According to r2SCAN, YCu3Zn2 in P6/mmm has a bulk resistivity times mean free path along the axis where the product is largest of 12.4 ×10⁻¹⁶ Ω m². According to r2SCAN, hexagonal Hf3RhIr2Al3 in P-62m, no. 189 has a bulk resistivity times mean free path along the axis where the product is largest of 32.9 ×10⁻¹⁶ Ω m². According to r2SCAN, tetragonal FeRh8 in I4/mmm, no. 139 has a bulk resistivity times mean free path along the axis where the product is largest of 7.59 ×10⁻¹⁶ Ω m² and a transport spin polarization Pt of -10 %. According to r2SCAN, C14 Laves phase NbFe2 has a bulk resistivity times mean free path along the axis where the product is largest of 16.3 ×10⁻¹⁶ Ω m² and a transport spin polarization Pt of 10 %. According to r2SCAN, tetragonal YPd2Al2 in I4/mmm, no. 139 has a bulk resistivity times mean free path along the axis where the product is largest of 17.7 ×10⁻¹⁶ Ω m². At the r2SCAN level, orthorhombic Sc6RhAl5 in Cmmm, no. 65 shows a bulk resistivity times mean free path along the axis where the product is largest of 42.2 ×10⁻¹⁶ Ω m². According to r2SCAN, tetragonal Ti4Mn3Au in P4/mmm, no. 123 has a bulk resistivity times mean free path along the axis where the product is largest of 15.9 ×10⁻¹⁶ Ω m² and a transport spin polarization Pt of 21 %. According to r2SCAN, tetragonal Mg3Ag7Ga2 in I4/mmm, no. 139 has a bulk resistivity times mean free path along the axis where the product is largest of 11.4 ×10⁻¹⁶ Ω m². At the r2SCAN level, orthorhombic ZrPtZn in Pnma, no. 62 shows a bulk resistivity times mean free path along the axis where the product is largest of 24.8 ×10⁻¹⁶ Ω m². At the r2SCAN level, Ti3NiIr2Zn2Al in Amm2 shows a bulk resistivity times mean free path along the axis where the product is largest of 23.3 ×10⁻¹⁶ Ω m² and a transport spin polarization Pt of 10 %. At the r2SCAN level, orthorhombic Mg5Rh2Au in Pbam, no. 55 shows a bulk resistivity times mean free path along the axis where the product is largest of 16.3 ×10⁻¹⁶ Ω m². According to r2SCAN, TiNb4Sn in Cmmm has a bulk resistivity times mean free path along the axis where the product is largest of 21.9 ×10⁻¹⁶ Ω m².